Simulation summary

FeTaSi in P-62m by r2SCAN -> average QTAIM charge of Ta 1.15 e, average QTAIM charge of Fe -0.15 e, average QTAIM charge of Si -1.00 e
EuCl3·6H2O in P2/c by r2SCAN+rVV10 -> computed electronic band gap 0.65 eV
CrMn2NaCl8 in P2/m by r2SCAN+U -> mean atomic volume 22.4 Å^3/atom
AlInZr in I4_1/amd by r2SCAN -> aluminum 3p occupation number per atom 2.0, mean energy of the filled aluminum 3p states measured from the Fermi level -3.56 eV